crystal	system	theory	density of states within about 0.4 eV of the Fermi level [states/eV per atom]
A15 V3Pd	Ir_V, 1 out of 24	r2SCAN-L	1.283